{"formula": "HCl-dosed clean amorphous InGaZnO4, 7.7 HCl/nm²", "case": "recoil ejection of ZnCl from the surface, single trajectory, E_recoil = 5.208 eV, ZnCl with its bridging ligands kicked collectively along the outward normal, 1 Zn–O + 2 Zn–Cl + 1 Cl–Zn bonds to the surface, Zn depth 0.91 Å below the top atom, cell area 1.16 nm², 0 K, leaving fragment = kicked atoms + ligands still attached − any lost", "xc": "r2SCAN molecular dynamics", "remark": "may be off, as the trajectory didn't conserve energy well; a learned potential made the glass", "kinetic energy of the departing fragment along the normal (at 17.8 fs) [eV]": 4.25, "kinetic energy of the departing fragment along the normal (at 35.8 fs) [eV]": 3.03, "kinetic energy of the departing fragment along the normal (at 59.8 fs) [eV]": 1.85, "kinetic energy of the departing fragment along the normal (at 89.8 fs) [eV]": 1.00, "kinetic energy of the departing fragment along the normal (at 130.3 fs) [eV]": 0.77, "kinetic energy of the departing fragment along the normal (at 173.8 fs) [eV]": 0.56}
{"formula": "tetragonal titanium nitride (Ti2N)", "sg": "P4_2/mnm", "case": "Cl interstitial, lowest-energy site, Cl referenced to HCl with H2 as by-product", "xc": "RPBE on rescaled r2SCAN geometries", "remark": "not checked against measurements; the lowest interstitial has a host atom off its site, which may take a high barrier to reach; in the undisturbed crystal it would dissolve less, bind to vacancies more strongly and perhaps move faster", "solution energy (without zero-point energy) [eV]": 3.03, "solution energy (with zero-point energy from r2SCAN) [eV]": 3.06}
{"formula": "θ-Al2O3", "sg": "C2/m", "case": "Hf on Al's site next to N on O's site, charge -1, spin 1/2, on the Al site with 6 O at a mean 1.93 Å and the O site with 4 Al at a mean 1.93 Å, about Cs symmetry, nucleus: Al with 6 O at 1.80 to 1.97 Å, 3.06 Å from the atom with the most spin, mean of 2 alike", "xc": "HSE06", "quadrupole coupling eQVzz/h of ²⁷Al [MHz]": -4.84, "field-gradient asymmetry η": 0.76, "net spin on the atom (in its Voronoi cell) [electrons]": 0.010, "net s spin on the atom (in its PAW sphere) [electrons]": 0.006, "net p spin on the atom (in its PAW sphere) [electrons]": 0.003, "net d spin on the atom (in its PAW sphere) [electrons]": 0.002}
{"formula": "InAlP2 (P-4m2) with C on 3.12% of the In sites (3.4×10²⁰ cm⁻³)", "case": "ordered alloy, periodic array of neutral dopants, at the undoped r2SCAN lattice, site symmetry m, no spin-orbit coupling", "xc": "LAK on r2SCAN geometries", "remark": "not checked against measurements; another form is close in energy, and other methods may prefer it", "shift of the valence band edge on doping (aligned at the host's cores) [eV]": 0.043, "spectral weight kept by the valence band edge [%]": 71, "share of the valence band edge on C [%]": 0.3, "spin splitting of the valence band edge (minority minus majority) [eV]": 0.016, "shift of the conduction band edge on doping (aligned at the host's cores) [eV]": 0.043, "spectral weight kept by the conduction band edge [%]": 80}